First-principles data

crystal	symmetry	system	functional	remark	result
tetragonal Ti$_4$Ru$_5$Si	P4/mmm, tetragonal	neutral antisite Si on the Ru sublattice (site 3 of 3), 40-atom cell	r2SCAN+SOC	-	density of states within about 0.4 eV of the Fermi energy 0.343 states/eV per atom
Ca3Ir4Sn4	I-42m	Sb substituting for Sn, 1 in 12	DFT-r2SCAN	-	density of states within about 0.4 eV of the Fermi energy 0.425 states/eV per atom
trigonal ordered Mg$_{0.375}$Zn$_{0.625}$S	P3m1, trigonal	neutral interstitial S, 48-atom cell, from the pure elements	r2SCAN+rVV10	-	defect formation energy 1.62 eV
tetragonal Ba$_2$Y$_2$Bi$_2$S(100) surface	I4/mmm, tetragonal	7.7 Å film	HSE12s	-	calculated band gap E$_g$ 0.00 eV
trigonal Ba$_3$Ti$_2$MnO$_9$	P$\bar{3}$m1, trigonal	neutral O vacancy (next to 2 Ti), 45-atom cell, from the pure elements	vdW-DF2	doubtful: it includes the strain energy of another functional's geometry	defect formation energy 4.52 eV
monoclinic MnPd$_3$Pt$_2$	C2, monoclinic	-	DFT-r2SCAN	not the ground state	B$_0$ 195 GPa
trigonal AlSCl	P3m1, trigonal	ultrathin sheet, 3 layers	DFT (LDA)	-	calculated E$_g$^dir 1.052 eV
tetragonal ordered Mg$_{0.5}$Cd$_{0.5}$Sn$_4$Te$_5$	P4/m, tetragonal	-	DFT (LDA)	doubtful	density of states within about 0.4 eV of the Fermi energy 0.143 states/eV per atom
monoclinic ordered Cs$_{0.5}$Rb$_{0.5}$SbS$_2$(100) surface	C2, monoclinic	19.7 Å film	DFT-HSE06	-	calculated E$_g$^dir 2.604 eV
hexagonal Ta$_2$WN$_3$	P$\bar{6}$m2, hexagonal	-	DFT (LDA)	-	density of states within about 0.2 eV of the Fermi energy 0.370 states/eV per atom
trigonal CaMg$_6$Y$_2$	P$\bar{3}$1m, trigonal	neutral Mg vacancy, 54-atom cell	DFT-PBEsol	-	density of states within about 0.4 eV of the Fermi energy 0.848 states/eV per atom
tetragonal IrNi$_3$	P4/mmm, tetragonal	-	PET-OMat-S (machine-learned potential)	-	single-crystal elastic constant C44 148.8 GPa; Hill-averaged Poisson ratio 0.302; polycrystalline longitudinal sound velocity 5.246 km s⁻¹; transverse sound velocity v$_t$ of the polycrystalline aggregate 2.796 km s⁻¹; θ$_D$ from the mean sound velocity 408.0 K
hexagonal MoVS$_2$Se$_2$	P$\bar{6}$m2, hexagonal	-	r2SCAN+rVV10	-	density of states within about 0.4 eV of the Fermi energy 0.314 states/eV per atom; DOS spin polarization near E$_F$ -23.04 %; largest local spin magnetic moment μ$_{spin}$ 0.998 Bohr magnetons
monoclinic ordered CdTe$_{0.25}$Se$_{0.5}$S$_{0.25}$	Cm, monoclinic	-	HSE12	-	calculated band gap E$_g$ 1.73 eV
cubic CaZn(110) surface	Pm$\bar{3}$m, cubic	20.4 Å film	r2SCAN+rVV10	-	E$_{vac}$ − E$_F$ 3.14 eV
Ti2Ni-type Hf$_2$Pt	-	Sc-on-Hf substitution (14-fold site), 1 in 16	DFT-r2SCAN	-	ΔE$_{sub}$ -0.39 eV
orthorhombic LaPdZn$_2$Si	Imm2, orthorhombic	-	DFT-PBEsol	-	min. optical phonon freq. at Γ (imag. as negative) 57.06 cm⁻¹
monoclinic ordered Ga$_{0.4}$Al$_{0.1}$In$_{0.5}$P$_{0.4}$Sb$_{0.6}$	Cm, monoclinic	-	DFT-r2SCAN	doubtful: the gap is so narrow that the bands may be inverted	average electron effective mass 0.05 m0
trigonal Nb$_3$S$_4$	P$\bar{3}$m1, trigonal	ultrathin sheet, 2 layers	HSE06+D3(BJ)	-	E$_{vac}$ − E$_F$ 5.81 eV
triclinic Pd$_{13}$Ni$_2$	P$\bar{1}$, triclinic	neutral Pd vacancy (site 4 of 7), 30-atom cell, Ni-rich	DFT-PBEsol	-	defect formation energy 1.48 eV
monoclinic Hf$_3$NbTi$_2$C$_6$	C2/m, monoclinic	neutral Ti vacancy, 24-atom cell, from the pure elements	r2SCAN+SOC	doubtful: it includes the strain energy of another functional's geometry	defect formation energy 8.97 eV
cubic Mn$_3$Fe$_8$Si$_5$	Pm$\bar{3}$m, cubic	-	PBEsol+DMFT	-	largest lasting magnetic moment of any d shell in the paramagnetic regime 2.710 Bohr magnetons; highest instantaneous on-site magnetic moment of the d electrons 3.042 Bohr magnetons
tetragonal In$_2$AlAs$_2$Sb	I$\bar{4}$m2, tetragonal	-	PET-OMat-S (machine-learned potential)	-	ΔH$_f$ -0.23 eV per atom
tetragonal LaNiAs$_2$(100) surface	P4/nmm, tetragonal	5.9 Å film	DFT-HSE06	-	density of states within about 0.2 eV of the Fermi energy 0.563 states/eV per atom
RbCuF3	I4/mcm	-	DFT-r2SCAN	-	single-crystal elastic constant C33 142.3 GPa; single-crystal elastic constant C44 35.68 GPa; Hill-averaged Poisson ratio 0.292; polycrystalline longitudinal sound velocity 3.918 km s⁻¹; transverse sound velocity v$_t$ of the polycrystalline aggregate 2.123 km s⁻¹; θ$_D$ from the mean sound velocity 293.0 K
AgNbSe3	Cmcm	(100) surface, film thickness 5.2 Å	GAM	-	E$_{vac}$ − E$_F$ 5.18 eV
In4SbTe3	I4/mmm	(100) surface, 6.1 Å film	DFT-HSE06	-	density of states within about 0.2 eV of the Fermi energy 0.242 states/eV per atom
SrInP	-	(100) film, about 7 Å thick (on the ordered crystal's own axes), with Ca for the outermost Sr	WC	-	E$_{vac}$ − E$_F$ 3.89 eV
tetragonal Rb$_4$Mg$_4$Bi$_3$As	I4mm, tetragonal	-	DFT-PBEsol	-	calculated band gap E$_g$ 0.45 eV
cubic Ta$_3$Pd	Pm$\bar{3}$n, cubic	neutral antisite Pd on the Ta sublattice, 32-atom cell	DFT-r2SCAN	-	density of states within about 0.4 eV of the Fermi energy 0.853 states/eV per atom
tetragonal Sr$_2$AgCu$_3$P$_4$	P$\bar{4}$m2, tetragonal	neutral Cu vacancy (5-fold site), 30-atom cell	r2SCAN+SOC	-	density of states within about 0.4 eV of the Fermi energy 0.365 states/eV per atom
LaCu3O4	Pm-3n	Zn substituting for Cu, 1 in 12	DFT-PBEsol	-	ΔE$_{sub}$ -0.87 eV